Calculated properties

the gas-phase dissociative electron attachment e⁻ + InEt2Cl → InEtCl⁻ + C2H5 by B2GP-PLYP-D3(BJ)//ωB97X-D3(BJ) (remark: not checked against measurements) -> 0 K thermochemical limit for the reaction 0.30 eV
bare Ru(0001) versus amorphous SiO2 with 4.1 OH per nm², initial uptake of tricarbonyl(trimethylenemethane)ruthenium after the inhibitor 1,3-dimethylimidazol-2-ylidene (100 Pa; a full layer wherever it stays), precursor at 10 Pa by transition-state theory on rev-vdW-DF2//r2SCAN+rVV10 (no better than guessing on published processes) (remark: this method missed its lab check on sticking probabilities; first steps on ideal surfaces, not a film's selectivity; one patch of a glass that a learned potential made; the limits are for a further step that takes 1 s or no time; the reference surface relaxed to a lower form; the slab has a lower form; this approach missed its lab check on selectivity; uptake on Ru(0001) may be too low; uptake on SiO2 may be too high) -> lower bound on log10(r_uptake on Ru(0001) / r_uptake on SiO₂) at 150 °C -36.2, lower bound on log10(r_uptake on Ru(0001) / r_uptake on SiO₂) at 250 °C -29.2, lower bound on log10(r_uptake on Ru(0001) / r_uptake on SiO₂) at 350 °C -28.1, maximum log10 ratio of uptake rates, Ru(0001) over SiO₂, at 150 °C (upper bound) -34.3, maximum log10 ratio of uptake rates, Ru(0001) over SiO₂, at 250 °C (upper bound) -25.4, maximum log10 ratio of uptake rates, Ru(0001) over SiO₂, at 350 °C (upper bound) -24.1